Relaxed structures from a DFT study of these cases:
- an O dangling bond (backed by two Al) with F in place of the O near the interface of amorphous Al2O3 on monolayer WSe2
- an O dangling bond (backed by two Al) near the interface of amorphous Al2O3 on monolayer WSe2

They can include metastable forms and reference structures, such as a clean host or a free molecule. Learned potentials proposed many of the starting structures, and made any amorphous part.

A periodic cell (Al64H7O100Se32W16, net moment 1 μB), relaxed in r2SCAN+rVV10:
219
Lattice="13.1978 0 0 0 11.4296 0 0 0 19.3007" pbc="T T T"
Se 3.888 6.598 1.546
Se 5.539 9.486 1.544
Se 0.591 0.894 1.607
Se 3.89 0.911 1.565
Se 7.202 0.919 1.586
Se 10.487 0.922 1.619
Se 2.225 3.758 1.586
Se 5.536 3.759 1.583
Se 8.832 3.777 1.617
Se 0.56 6.615 1.583
Se 7.202 6.611 1.583
Se 10.466 6.649 1.638
Se 2.227 9.476 1.564
Se 8.846 9.481 1.59
Se 12.123 9.492 1.587
Se 12.114 3.8 1.655
W 2.235 5.677 3.237
W 5.539 5.67 3.243
W 0.571 8.516 3.24
W 3.899 8.503 3.203
W 7.165 8.53 3.23
W 2.253 11.391 3.24
W 5.541 11.385 3.234
W 0.593 2.806 3.272
W 3.883 2.806 3.25
W 7.178 2.821 3.265
W 10.473 2.828 3.294
W 8.832 5.661 3.295
W 12.113 5.701 3.294
W 10.5 8.547 3.285
W 8.832 11.377 3.267
W 12.139 11.383 3.274
Se 0.612 0.902 4.92
Se 3.896 0.902 4.918
Se 7.175 0.907 4.925
Se 10.483 0.904 4.941
Se 2.242 3.775 4.926
Se 5.524 3.77 4.925
Se 0.593 6.622 4.919
Se 3.886 6.619 4.898
Se 7.17 6.638 4.925
Se 2.261 9.454 4.86
Se 5.515 9.474 4.89
Se 8.806 9.465 4.914
Se 12.153 9.486 4.944
Se 8.813 3.763 4.968
Se 12.14 3.779 4.953
Se 10.466 6.639 4.979
H 1.901 10.615 7.122
H 1.256 8.198 7.409
O 12.508 0.322 7.63
O 9.457 5.085 7.654
O 9.782 10.338 7.713
H 7.49 8.389 7.776
O 7.018 9.243 7.793
O 1.465 2.165 7.857
O 1.573 10.137 7.891
O 6.825 6.14 8.03
O 1.232 7.395 7.953
Al 10.745 0.613 8.053
O 11.468 2.602 8.055
O 4.213 7.439 8.099
O 6.591 0.312 8.217
O 9.081 1.108 8.232
O 7.15 3.362 8.3
Al 8.097 10.888 8.345
O 4.327 1.852 8.372
Al 13.056 1.926 8.374
O 12.13 5.534 8.365
O 12.12 8.769 8.37
Al 10.819 4.331 8.453
O 4.433 4.634 8.468
Al 5.37 8.847 8.495
Al 7.994 5.011 8.577
Al 13.037 10.342 8.604
Al 5.445 3.208 8.663
Al 12.748 7.086 8.722
O 4.248 10.178 8.714
Al 5.357 6.237 8.877
Al 5.078 0.32 8.983
Al 2.653 1.917 9.049
Al 2.69 7.189 8.963
Al 10.57 9.455 8.996
Al 8.358 2.365 9.146
Al 2.502 10.112 9.531
O 9.588 3.527 9.63
O 11.409 11.001 9.64
O 2.282 5.698 9.795
O 5.938 7.914 9.839
O 9.796 8.243 9.915
O 2.699 0.392 9.991
Al 3.631 4.496 10.127
O 0.738 9.985 10.084
O 8.381 10.486 10.099
O 13.158 1.704 10.179
O 2.821 8.418 10.259
O 2.504 3.088 10.404
O 5.337 3.321 10.484
O 7.691 4.97 10.516
O 0.006 7.25 10.461
O 7.729 1.726 10.625
O 4.881 5.805 10.608
O 5.111 0.611 10.707
O 10.652 5.567 10.815
Al 0.973 5.855 11.039
Al 11.96 0.688 11.125
Al 8.563 8.981 11.127
Al 9.322 4.442 11.177
O 0.067 4.374 11.31
Al 8.564 0.287 11.438
Al 10.726 7.27 11.355
Al 6.136 1.803 11.523
Al 0.922 2.705 11.509
Al 6.118 4.735 11.465
Al 5.753 7.735 11.535
Al 13.159 9.213 11.456
Al 3.534 0.562 11.645
O 10.254 0.922 11.656
O 11.457 8.878 11.782
O 9.108 7.517 12.035
Al 2.77 7.981 12.024
O 6.904 8.972 12.021
O 10.439 3.483 12.227
Al 11.709 4.762 12.196
O 12.678 10.847 12.259
O 2.108 6.275 12.364
O 3.584 10.377 12.364
O 1.857 1.078 12.496
O 9.069 10.119 12.512
O 7.063 0.442 12.555
O 12.572 1.852 12.622
O 6.62 3.312 12.602
O 6.472 6.349 12.567
O 1.269 8.771 12.592
O 11.763 6.518 12.734
O 4.392 7.737 12.671
O 4.334 1.905 12.77
O 1.84 3.506 13.045
O 4.507 4.767 13.039
O 8.752 5.135 13.147
Al 10.809 10.006 13.12
Al 10.611 1.938 13.223
Al 8.117 6.76 13.169
Al 0.329 0.53 13.474
Al 7.368 9.682 13.613
Al 2.701 5.096 13.695
O 8.74 2.209 13.804
Al 7.952 3.774 13.832
O 12.233 4.299 13.844
Al 5.069 6.41 13.804
Al 2.777 1.969 13.862
Al 5.212 3.22 13.882
Al 3.949 10.345 14.043
O 10.831 0.097 14.071
Al 7.512 1.014 14.135
Al 0.517 3.592 14.343
Al 1.202 9.019 14.316
Al 11.856 7.108 14.35
O 7.889 8.053 14.362
O 11 8.719 14.436
O 5.589 9.964 14.601
O 0.518 10.592 14.728
O 3.346 0.455 14.826
O 0.962 1.901 14.835
O 6.573 4.327 14.83
O 3.59 6.22 14.814
O 7.939 10.896 14.81
O 6.147 1.83 14.915
O 3.679 3.215 14.94
O 2.894 9.111 14.867
O 11.016 2.338 14.996
O 1.427 4.972 14.994
O 0.257 7.694 15.01
Al 11.247 4.085 15.336
O 11.162 5.979 15.536
O 5.888 6.923 15.454
Al 10.667 0.681 15.752
O 9.484 4.212 15.984
Al 7.599 7.661 16.105
Al 10.599 8.975 16.172
O 12.85 3.653 16.253
Al 4.415 6.458 16.333
Al 5.789 10.184 16.372
O 8.998 1.232 16.45
Al 6.653 4.742 16.529
Al 3.248 0.548 16.593
O 12.274 0.558 16.57
Al 0.307 1.896 16.632
O 9.44 7.734 16.565
O 9.951 10.506 16.572
Al 0.235 10.62 16.561
Al 8.261 10.947 16.558
Al 6.11 1.801 16.688
Al 3.658 3.513 16.697
Al 0.932 4.878 16.683
Al 9.703 5.958 16.707
Al 3.065 9.002 16.67
Al 0.234 7.86 16.82
O 7.191 9.241 16.831
O 7.809 6 16.899
O 12.189 9.114 16.943
Al 9.002 2.857 17.04
O 4.879 4.822 16.981
O 4.102 10.426 16.97
O 6.617 0.186 17.081
O 1.548 0.56 17.067
O 4.358 1.902 17.146
O 1.386 9.23 17.06
O 7.18 3.143 17.247
O 2.079 3.715 17.344
O 3.777 7.633 17.361
O 0.43 6.309 17.499
O 10.54 5.526 18.209
H 11.464 5.812 18.215
O 10.252 2.897 18.278
O 12.848 2.237 18.402
H 11.848 2.423 18.36
H 10.447 3.859 18.427
H 0.053 2.994 18.847

A periodic cell (Al64H7O100Se32W16, net moment 1 μB), relaxed in HSE06+D3(BJ):
219
Lattice="13.1978 0 0 0 11.4296 0 0 0 19.3007" pbc="T T T"
Se 3.79 0.577 1.646
Se 3.783 6.272 1.631
Se 2.125 9.139 1.64
Se 5.439 9.148 1.639
Se 0.486 0.571 1.669
Se 7.097 0.582 1.67
Se 10.384 0.592 1.688
Se 2.127 3.43 1.654
Se 5.443 3.425 1.664
Se 8.729 3.442 1.699
Se 12.01 3.471 1.734
Se 0.458 6.28 1.669
Se 7.097 6.278 1.658
Se 10.376 6.302 1.712
Se 12.019 9.149 1.667
Se 8.744 9.15 1.667
W 0.493 2.486 3.328
W 3.78 2.48 3.308
W 7.084 2.481 3.337
W 2.134 5.336 3.301
W 5.432 5.337 3.305
W 0.479 8.189 3.305
W 3.786 8.177 3.278
W 7.08 8.19 3.3
W 10.381 8.2 3.341
W 2.147 11.047 3.296
W 8.732 11.05 3.331
W 5.435 11.051 3.304
W 12.043 11.051 3.324
W 10.373 2.492 3.353
W 8.729 5.343 3.35
W 12.024 5.36 3.367
Se 0.512 0.574 4.945
Se 3.781 6.286 4.949
Se 2.15 9.129 4.929
Se 5.414 9.134 4.938
Se 3.787 0.575 4.958
Se 7.074 0.567 4.974
Se 10.391 0.575 4.977
Se 2.143 3.444 4.969
Se 5.42 3.438 4.969
Se 8.719 3.437 5.007
Se 12.041 3.436 5
Se 0.503 6.293 4.978
Se 7.063 6.298 4.969
Se 10.368 6.307 5.019
Se 8.714 9.134 4.964
Se 12.045 9.149 4.973
H 1.534 8.182 7.113
H 1.777 11.272 7.147
H 7.492 8.708 7.648
O 12.38 0.704 7.692
O 6.986 9.521 7.79
O 9.748 10.331 7.764
O 1.544 10.63 7.826
O 1.454 2.263 7.908
Al 10.671 0.457 8.022
O 9.485 5.218 7.991
O 1.407 7.752 7.97
O 6.894 6.197 8.137
O 4.267 7.602 8.094
O 9.158 1.205 8.188
O 7.036 3.463 8.283
O 12.069 6.195 8.288
O 12.215 9.101 8.327
O 6.734 0.661 8.409
O 4.317 2.009 8.388
O 11.799 3.404 8.407
Al 8.095 10.982 8.378
Al 13.031 2.265 8.465
O 4.394 4.836 8.514
Al 5.358 9.021 8.48
O 4.306 10.415 8.602
Al 13.06 10.69 8.612
Al 5.359 3.398 8.685
Al 12.952 7.533 8.699
Al 11.056 4.9 8.809
Al 7.918 5 8.805
Al 5.395 6.396 8.881
Al 5.122 0.523 8.995
Al 8.156 2.317 9.028
Al 2.785 7.423 9.031
Al 10.636 9.516 9.034
Al 2.652 2.087 9.079
Al 2.509 10.375 9.372
O 9.284 3.688 9.502
O 11.402 11.108 9.635
O 2.333 5.947 9.839
O 5.972 8.098 9.806
O 9.834 8.293 9.888
O 2.76 0.565 10.024
O 0.785 10.175 10.033
O 8.411 10.558 10.106
O 0.012 1.79 10.224
Al 3.624 4.708 10.182
O 2.956 8.77 10.198
O 2.496 3.279 10.407
O 5.287 3.473 10.508
O 0.168 7.508 10.455
O 7.622 5.074 10.645
O 10.677 5.557 10.614
O 4.944 6.002 10.631
O 5.144 0.706 10.734
O 7.783 1.822 10.657
Al 11.995 0.79 11.14
Al 1.042 6.052 11.11
Al 8.587 9.033 11.114
O 0.096 4.527 11.247
Al 9.262 4.476 11.187
Al 10.734 7.319 11.266
Al 8.604 0.356 11.442
Al 0.032 9.281 11.372
Al 0.94 2.866 11.489
Al 5.797 7.733 11.481
Al 6.195 1.869 11.551
Al 6.041 4.814 11.565
Al 3.566 0.683 11.664
O 10.286 0.986 11.652
O 11.515 8.914 11.713
O 9.122 7.515 11.958
Al 3.05 8.758 11.988
O 6.952 8.992 12.003
O 10.471 3.532 12.126
Al 11.756 4.774 12.154
O 12.677 10.9 12.23
O 3.658 10.435 12.392
O 7.108 0.491 12.549
O 1.917 1.071 12.534
O 2.065 6.254 12.464
O 1.368 8.932 12.529
O 9.124 10.154 12.479
O 12.6 1.913 12.626
O 6.629 3.348 12.617
O 6.477 6.423 12.611
O 11.704 6.525 12.627
O 4.428 7.865 12.61
O 4.349 1.957 12.788
O 1.836 3.519 13.043
O 4.561 4.833 13
O 8.776 5.163 13.093
Al 8.138 6.801 13.133
Al 10.884 10.07 13.058
Al 10.635 1.987 13.205
Al 0.365 0.576 13.453
Al 7.428 9.72 13.582
Al 2.683 5.17 13.694
O 8.774 2.268 13.757
Al 7.978 3.824 13.84
O 12.26 4.341 13.805
Al 5.044 6.534 13.777
Al 2.781 2.032 13.874
Al 5.239 3.279 13.893
O 10.863 0.148 14.034
Al 7.56 1.066 14.131
Al 4.005 10.46 14.118
Al 0.53 3.621 14.35
Al 11.856 7.141 14.254
O 7.944 8.095 14.32
Al 1.238 9.048 14.266
O 11.029 8.759 14.355
O 5.635 10.039 14.594
O 0.552 10.624 14.677
O 3.386 0.537 14.842
O 0.993 1.935 14.83
O 6.605 4.372 14.825
O 3.619 6.259 14.808
O 2.938 9.179 14.811
O 7.984 10.938 14.772
O 6.192 1.879 14.904
O 3.71 3.278 14.927
O 0.263 7.722 14.904
O 11.035 2.389 14.958
O 1.456 4.977 15.008
Al 11.267 4.131 15.306
O 11.16 6.019 15.44
O 5.903 7.018 15.414
Al 10.699 0.722 15.713
O 9.491 4.25 15.923
Al 7.628 7.711 16.058
Al 10.628 9.019 16.095
O 12.868 3.677 16.224
Al 4.464 6.505 16.312
O 9.025 1.275 16.393
Al 5.834 10.229 16.365
O 12.308 0.593 16.514
Al 6.694 4.774 16.521
O 9.475 7.78 16.496
O 9.989 10.549 16.518
Al 0.261 10.649 16.5
Al 8.301 10.986 16.52
Al 3.278 0.602 16.61
Al 0.338 1.92 16.62
Al 9.725 6.008 16.644
Al 3.097 9.039 16.625
Al 6.148 1.844 16.675
Al 3.692 3.567 16.686
Al 0.954 4.894 16.685
Al 0.249 7.885 16.726
O 7.835 6.055 16.838
O 7.241 9.292 16.792
O 12.221 9.151 16.853
O 4.134 10.467 16.925
O 1.574 0.579 17.041
Al 9.04 2.896 17.006
O 4.923 4.872 16.959
O 1.409 9.246 16.957
O 6.66 0.23 17.055
O 4.396 1.952 17.13
O 7.221 3.181 17.226
O 2.115 3.746 17.336
O 3.816 7.686 17.319
O 0.443 6.353 17.427
O 10.57 5.564 18.118
O 10.288 2.936 18.227
H 11.471 5.891 18.181
O 12.904 2.227 18.385
H 11.923 2.444 18.38
H 10.478 3.89 18.389
H 0.156 2.866 18.947

A periodic cell (Al64H7O100Se32W16, charge -1), relaxed in HSE06+D3(BJ):
219
Lattice="13.1978 0 0 0 11.4296 0 0 0 19.3007" pbc="T T T"
Se 0.689 0.94 1.623
Se 3.988 0.954 1.582
Se 7.298 0.954 1.596
Se 10.585 0.956 1.632
Se 2.327 3.795 1.595
Se 5.641 3.797 1.598
Se 8.93 3.819 1.637
Se 3.991 6.641 1.565
Se 7.303 6.646 1.593
Se 0.665 6.659 1.612
Se 10.576 6.683 1.646
Se 2.328 9.524 1.576
Se 5.643 9.521 1.565
Se 8.946 9.521 1.601
Se 12.218 9.531 1.609
Se 12.213 3.836 1.667
W 2.349 0 3.24
W 3.982 2.851 3.249
W 2.348 5.701 3.235
W 5.639 5.709 3.241
W 0.681 8.579 3.241
W 3.993 8.553 3.207
W 7.28 8.561 3.23
W 5.636 11.425 3.232
W 7.284 2.85 3.264
W 0.693 2.854 3.273
W 10.568 2.856 3.291
W 8.934 5.715 3.289
W 12.215 5.731 3.295
W 10.583 8.575 3.283
W 8.929 11.421 3.264
W 12.24 11.425 3.276
Se 0.708 0.945 4.908
Se 3.996 0.944 4.898
Se 7.271 0.941 4.91
Se 10.576 0.938 4.928
Se 2.345 3.81 4.915
Se 5.629 3.807 4.906
Se 8.912 3.803 4.94
Se 12.234 3.81 4.935
Se 0.707 6.67 4.877
Se 3.992 6.661 4.879
Se 7.27 6.674 4.909
Se 2.362 9.511 4.855
Se 5.62 9.512 4.869
Se 8.903 9.508 4.9
Se 12.245 9.523 4.922
Se 10.568 6.678 4.961
H 1.206 7.094 7.026
H 1.942 10.235 7.043
O 12.492 0.287 7.656
O 9.411 5.054 7.693
O 9.754 10.333 7.747
H 7.449 8.399 7.772
O 6.975 9.243 7.825
O 1.428 2.189 7.896
O 1.582 10.11 7.923
O 1.164 7.259 7.98
Al 10.726 0.598 8.072
O 11.442 2.561 8.066
O 6.776 6.133 8.053
O 4.158 7.42 8.121
O 9.062 1.103 8.246
O 6.572 0.316 8.255
O 7.125 3.352 8.325
O 4.301 1.84 8.388
Al 13.031 1.893 8.391
O 12.064 5.507 8.389
O 12.079 8.746 8.406
Al 8.077 10.895 8.367
Al 10.777 4.29 8.452
O 4.402 4.61 8.484
Al 5.33 8.828 8.504
Al 7.944 5.007 8.582
Al 13.055 10.278 8.553
Al 5.421 3.19 8.671
Al 12.687 7.052 8.749
O 4.232 10.167 8.739
Al 5.306 6.22 8.889
Al 5.052 0.31 9
Al 2.632 7.175 8.981
Al 10.551 9.473 9.033
Al 2.626 1.908 9.059
Al 8.345 2.362 9.158
Al 2.478 10.107 9.528
O 9.594 3.491 9.665
O 11.359 11.017 9.666
O 2.294 5.686 9.856
O 5.879 7.9 9.851
O 2.685 0.385 10.001
O 9.782 8.256 9.951
Al 3.623 4.47 10.148
O 0.704 10.008 10.082
O 8.362 10.487 10.12
O 13.126 1.71 10.2
O 2.764 8.411 10.263
O 2.489 3.071 10.422
O 5.322 3.305 10.49
O 7.683 4.954 10.519
O 0.003 7.231 10.461
O 7.716 1.723 10.637
O 4.872 5.773 10.616
O 5.088 0.612 10.722
O 10.624 5.578 10.85
Al 11.928 0.689 11.124
Al 0.958 5.843 11.059
Al 8.553 8.99 11.146
Al 9.31 4.436 11.18
O 0.043 4.374 11.33
Al 8.549 0.291 11.446
Al 10.701 7.278 11.384
Al 6.124 1.799 11.517
Al 0.894 2.701 11.514
Al 6.113 4.723 11.453
Al 5.728 7.737 11.542
Al 13.138 9.246 11.457
Al 3.509 0.572 11.647
O 10.23 0.931 11.677
O 11.449 8.88 11.801
Al 2.729 7.964 12.022
O 6.887 8.968 12.019
O 9.087 7.527 12.059
Al 11.684 4.771 12.21
O 10.412 3.497 12.255
O 12.646 10.859 12.268
O 2.067 6.279 12.395
O 3.56 10.397 12.369
O 1.823 1.088 12.498
O 9.051 10.124 12.523
O 7.046 0.44 12.554
O 12.542 1.858 12.634
O 6.589 3.306 12.597
O 6.439 6.349 12.56
O 1.245 8.782 12.587
O 11.743 6.523 12.748
O 4.357 7.73 12.655
O 4.297 1.91 12.773
O 4.47 4.762 13.039
O 1.812 3.506 13.051
O 8.704 5.142 13.147
Al 10.793 10.017 13.125
Al 10.591 1.945 13.228
Al 8.076 6.764 13.165
Al 0.301 0.545 13.474
Al 7.34 9.691 13.604
Al 2.674 5.088 13.703
O 8.709 2.217 13.804
Al 7.918 3.775 13.822
Al 5.032 6.397 13.787
Al 2.747 1.977 13.855
Al 5.179 3.218 13.869
O 12.21 4.303 13.854
Al 3.917 10.363 14.04
O 10.806 0.103 14.074
Al 7.486 1.021 14.13
Al 0.491 3.591 14.346
Al 1.176 9.031 14.308
Al 11.828 7.121 14.356
O 7.849 8.061 14.351
O 10.975 8.73 14.438
O 5.557 9.979 14.586
O 0.494 10.601 14.716
O 3.313 0.467 14.82
O 0.93 1.903 14.832
O 6.537 4.323 14.812
O 3.562 6.22 14.806
O 7.904 10.902 14.802
O 6.12 1.832 14.901
O 3.65 3.219 14.932
O 2.865 9.125 14.853
O 10.985 2.343 15.001
O 1.403 4.967 14.994
O 0.228 7.71 14.998
Al 11.221 4.091 15.336
O 5.86 6.915 15.428
O 11.134 5.986 15.532
Al 10.636 0.684 15.747
O 9.455 4.221 15.961
Al 7.569 7.67 16.086
O 12.83 3.652 16.249
Al 10.572 8.982 16.17
Al 4.394 6.464 16.314
Al 5.763 10.2 16.35
O 8.967 1.233 16.432
Al 6.624 4.749 16.503
O 9.409 7.741 16.544
Al 0.212 10.626 16.543
Al 8.23 10.953 16.544
Al 3.217 0.562 16.581
O 12.246 0.554 16.55
Al 0.268 1.895 16.627
O 9.918 10.51 16.566
Al 6.083 1.809 16.67
Al 3.636 3.522 16.685
Al 0.911 4.877 16.681
Al 9.667 5.964 16.688
Al 3.041 9.015 16.651
Al 0.211 7.869 16.806
O 7.156 9.249 16.809
O 7.777 6.009 16.862
O 12.165 9.119 16.931
O 4.076 10.44 16.945
Al 8.974 2.862 17.011
O 4.856 4.831 16.962
O 1.362 9.238 17.036
O 6.59 0.196 17.063
O 1.517 0.567 17.052
O 4.333 1.909 17.127
O 7.155 3.151 17.214
O 2.067 3.731 17.337
O 3.765 7.651 17.325
O 0.42 6.321 17.471
O 10.217 2.895 18.243
O 10.464 5.527 18.197
H 11.798 2.401 18.35
H 11.373 5.833 18.253
O 12.791 2.213 18.388
H 10.395 3.85 18.415
H 13.185 2.924 18.902

A periodic cell (Al64H7O100Se32W16, charge +1), relaxed in HSE06+D3(BJ):
219
Lattice="13.1978 0 0 0 11.4296 0 0 0 19.3007" pbc="T T T"
Se 0.513 0.742 1.707
Se 3.812 0.746 1.673
Se 7.124 0.741 1.681
Se 10.417 0.765 1.71
Se 2.165 3.596 1.674
Se 5.476 3.594 1.71
Se 8.753 3.619 1.736
Se 12.042 3.621 1.748
Se 0.483 6.443 1.711
Se 3.804 6.435 1.659
Se 7.13 6.436 1.693
Se 10.412 6.469 1.73
Se 2.161 9.31 1.651
Se 5.472 9.316 1.674
Se 8.765 9.314 1.685
Se 12.043 9.299 1.701
W 3.804 2.642 3.345
W 2.158 5.488 3.335
W 5.451 5.526 3.342
W 3.809 8.34 3.302
W 7.115 8.337 3.33
W 0.535 8.369 3.334
W 2.172 11.206 3.326
W 5.461 11.238 3.332
W 8.77 11.219 3.349
W 12.06 11.198 3.349
W 7.119 2.612 3.367
W 0.54 2.675 3.359
W 10.387 2.67 3.382
W 8.8 5.532 3.394
W 12.03 5.491 3.399
W 10.375 8.365 3.375
Se 0.531 0.74 4.968
Se 3.812 0.736 4.994
Se 7.106 0.721 5.014
Se 10.416 0.739 4.999
Se 2.177 3.608 5.022
Se 5.46 3.605 4.994
Se 8.744 3.607 5.044
Se 12.069 3.589 5.038
Se 0.521 6.458 4.996
Se 3.8 6.457 4.986
Se 7.099 6.462 5.014
Se 2.193 9.3 4.967
Se 5.446 9.306 4.956
Se 8.732 9.311 4.999
Se 12.07 9.303 4.996
Se 10.404 6.47 5.083
H 1.432 8.402 7.315
H 1.696 11.301 7.266
O 12.351 0.58 7.667
O 9.486 5.354 7.735
O 9.735 10.294 7.745
H 7.464 8.44 7.834
O 7.006 9.297 7.803
O 1.494 10.528 7.807
O 1.442 2.13 7.86
O 1.361 7.693 7.964
Al 10.64 0.425 8.092
O 6.853 6.161 8.067
O 4.246 7.516 8.085
O 6.597 0.37 8.22
O 9.101 1.147 8.204
O 11.711 3.239 8.162
O 7.136 3.41 8.272
O 12.137 5.977 8.286
O 12.172 8.983 8.331
O 4.33 1.943 8.361
Al 13 2.175 8.408
Al 8.049 10.884 8.375
O 4.425 4.719 8.478
Al 5.343 8.938 8.493
Al 10.898 4.754 8.598
Al 8.04 5.044 8.644
O 4.228 10.295 8.59
Al 13.008 10.583 8.623
Al 5.443 3.303 8.678
Al 12.896 7.388 8.715
Al 5.384 6.308 8.877
Al 5.069 0.407 8.957
Al 2.656 2.017 9.043
Al 2.758 7.353 9.017
Al 10.594 9.443 9.021
Al 8.344 2.408 9.102
Al 2.471 10.285 9.388
O 9.459 3.669 9.553
O 11.375 11.037 9.64
O 2.307 5.862 9.792
O 5.926 8.007 9.826
O 9.802 8.239 9.9
O 2.738 0.494 9.991
O 0.75 10.107 10.037
Al 3.609 4.627 10.123
O 8.402 10.499 10.098
O 13.157 1.766 10.179
O 2.907 8.674 10.207
O 2.483 3.208 10.361
O 5.34 3.362 10.483
O 0.126 7.438 10.463
O 7.748 1.734 10.582
O 7.663 5.036 10.563
O 4.916 5.879 10.606
O 5.126 0.618 10.696
O 10.691 5.566 10.67
Al 11.981 0.756 11.143
Al 1.033 5.996 11.092
Al 8.593 8.993 11.13
Al 9.305 4.484 11.163
O 0.096 4.479 11.256
Al 10.732 7.279 11.298
Al 8.588 0.313 11.42
Al 0.004 9.221 11.383
Al 6.165 1.824 11.487
Al 0.915 2.82 11.467
Al 6.091 4.757 11.488
Al 5.801 7.714 11.508
Al 3.554 0.602 11.639
O 10.267 0.967 11.637
O 11.489 8.887 11.718
O 9.13 7.504 12.003
Al 3.009 8.63 11.999
O 6.951 8.966 12.006
Al 11.746 4.768 12.149
O 10.464 3.516 12.165
O 12.664 10.866 12.229
O 2.091 6.251 12.424
O 3.626 10.348 12.369
O 7.093 0.465 12.517
O 1.91 1.019 12.511
O 1.333 8.878 12.54
O 9.113 10.135 12.486
O 12.611 1.882 12.6
O 6.629 3.305 12.581
O 6.482 6.369 12.579
O 4.431 7.802 12.622
O 11.732 6.513 12.664
O 4.344 1.9 12.751
O 1.842 3.481 13.013
O 4.545 4.781 13.004
O 8.769 5.139 13.107
Al 8.131 6.768 13.145
Al 10.873 10.039 13.065
Al 10.617 1.971 13.202
Al 0.359 0.538 13.44
Al 7.427 9.688 13.587
Al 2.691 5.143 13.659
Al 2.784 1.986 13.839
O 8.762 2.233 13.773
Al 7.955 3.783 13.783
O 12.262 4.318 13.808
Al 5.054 6.453 13.765
Al 5.227 3.234 13.859
O 10.859 0.126 14.029
Al 7.529 1.037 14.095
Al 3.994 10.402 14.089
Al 0.537 3.588 14.314
Al 11.864 7.113 14.284
O 7.931 8.067 14.332
Al 1.223 9.019 14.271
O 11.036 8.735 14.373
O 5.626 10.001 14.582
O 0.541 10.594 14.685
O 3.375 0.486 14.814
O 0.978 1.901 14.811
O 6.606 4.327 14.801
O 3.616 6.224 14.799
O 2.925 9.138 14.813
O 7.966 10.926 14.771
O 6.17 1.84 14.883
O 3.704 3.216 14.912
O 0.27 7.693 14.935
O 11.042 2.36 14.959
O 1.462 4.941 14.981
Al 11.279 4.105 15.306
O 5.917 6.943 15.414
O 11.186 5.996 15.486
Al 10.694 0.695 15.708
O 9.547 4.226 15.999
Al 7.631 7.676 16.067
Al 10.628 8.987 16.106
O 12.878 3.649 16.235
Al 4.459 6.469 16.3
Al 5.831 10.208 16.348
O 9.049 1.251 16.44
O 12.296 0.56 16.533
Al 6.691 4.755 16.489
O 9.474 7.749 16.517
O 9.981 10.516 16.512
Al 0.256 10.619 16.504
Al 8.299 10.972 16.512
Al 3.272 0.573 16.578
Al 0.318 1.888 16.591
Al 3.096 9.009 16.619
Al 6.139 1.821 16.651
Al 3.689 3.536 16.661
Al 0.967 4.876 16.659
Al 9.741 5.978 16.681
Al 0.252 7.857 16.745
O 7.229 9.262 16.795
O 4.921 4.836 16.948
O 7.842 6.018 16.857
O 12.219 9.12 16.882
O 4.13 10.441 16.922
O 1.569 0.566 17.037
Al 9.036 2.875 17.037
O 1.412 9.223 16.987
O 6.656 0.209 17.052
O 4.387 1.919 17.122
O 7.211 3.157 17.214
O 2.131 3.755 17.349
O 3.823 7.656 17.317
O 0.456 6.32 17.446
O 10.571 5.594 18.2
H 11.499 5.851 18.173
O 10.224 2.936 18.334
O 12.888 2.232 18.396
H 11.907 2.438 18.378
H 10.427 3.893 18.452
H 0.13 2.978 18.816
